Calculations on tetragonal Y5Te (#123) with hybrid DFT (HSE06) yield a calculated band gap of 0.0 eV.
With r²SCAN+D3(BJ), we obtain for monoclinic In2Cu2SeS3 (#5) a hole mass (harmonic mean over directions) of 0.267 m_e and an energy of mixing from CuInSe2 and CuInS2 in the I-42d structure of 2.233 meV/atom.
With MACE-MPA-0 (machine-learned potential), we obtain for substitutional Ca on the Na site (CaNa) in orthorhombic Na2UO4 (sodium monouranate) (#55) (1 in 8) a substitution energy of -2.7 eV.
Calculations on tetragonal NpLi4O5 (#87) with HISS (remark: doubtful) yield a calculated widest gap near the Fermi level of 4.739 eV.